r2SCAN+rVV10 run on isolated slab of 6 cation layers cut parallel to the (-201) plane of β-Ga2O3 (space group C2/m), 1 exchanges of one O for 2 Cl on each face per 45 Å² cell, 2×1 supercell, hkl referred to 12.2 × 3.0 × 5.8 Å (remark: not checked against measurements; the k-mesh can miss a band edge) finished: electron affinity (EA) based on the bulk conduction band edge, averaged over the top and bottom surfaces = 6.00 eV
r2SCAN+rVV10 run on a free-standing (100) film of 6 cation layers cut from polar orthorhombic (Pca21) Hf0.5Zr0.5O2, polar axis c, Hf and Zr in alternate planes, with 2 NH3 taken up on each face per 26 Å² cell (remark: not checked against measurements; sensitive to the arrangement of H; the k-mesh can miss a band edge) finished: electron affinity χ of the negatively poled surface, referenced to the bulk conduction band minimum = -0.03 eV
r2SCAN+rVV10 run on isolated slab of 6 cation layers cleaved from bulk α-Al2O3 (corundum, R-3c) along the (11-20) plane, indexing cell: 4.8 × 4.8 × 13.0 Å, surface substitution: O → 2 Cl, count on each face: 1 per 36 Å² cell (remark: not checked against measurements; the k-mesh can miss a band edge) finished: electron affinity (EA) based on the bulk conduction band edge, averaged over the top and bottom surfaces = 1.15 eV
HSE06 on r2SCAN+rVV10 geometries run on a free-standing (210) film of 3 cation layers cut from antipolar orthorhombic (Pbca) HfO2, indexed on a 10.0 × 5.2 × 5.0 Å cell, bare (remark: not checked against measurements; it may have no barrier to the lower form; only metastable; the k-mesh can miss a band edge) finished: EEA on the high-vacuum-level side of the film = 2.03 eV
r2SCAN+rVV10 run on a free-standing (111) film of 5 cation layers cut from cubic P-43m ZrO2, at -4.5% biaxial strain, bare, held to its symmetry (remark: not checked against measurements; keeps its phase only while its symmetry is held; the k-mesh can miss a band edge) finished: electron affinity χ of the positively poled surface, referenced to the bulk conduction band minimum = 3.30 eV, electron affinity χ of the negatively poled surface, referenced to the bulk conduction band minimum = 2.93 eV
r2SCAN+rVV10 run on a free-standing (0001) film of 6 cation layers cut from wurtzite (P63mc) ZnO, 2×2 cell, with 4 × (NH2⁻ added on the positive face and H⁺ added on the negative face) per 36 Å² cell (remark: not checked against measurements; some molecules are loosely bound and turn easily; sensitive to the arrangement of H; the k-mesh can miss a band edge) finished: electron affinity χ of the positively poled surface, referenced to the bulk conduction band minimum = 2.91 eV, electron affinity χ of the negatively poled surface, referenced to the bulk conduction band minimum = 3.03 eV
HSE06 on r2SCAN+rVV10 geometries run on a free-standing (0001) film of 3 cation layers cut from wurtzite (P63mc) GaN, 2×2 cell, with 3 × (OH⁻ added on the positive face and H⁺ added on the negative face) per 35 Å² cell (remark: not checked against measurements; sensitive to the arrangement of H; the k-mesh can miss a band edge) finished: electron affinity χ of the positively poled surface, referenced to the bulk conduction band minimum = 2.23 eV
one-shot HSE06 on r2SCAN+rVV10 orbitals and geometries run on unsupported (100) thin film of fluorite-structured CeO2 (Fm-3m) with 6 cation layers, bare slab subjected to a biaxial strain of +2% (remark: not checked against measurements; one-shot gaps come out too wide in this compound; the k-mesh can miss a band edge) finished: electron affinity (EA) based on the bulk conduction band edge, averaged over the top and bottom surfaces = 3.67 eV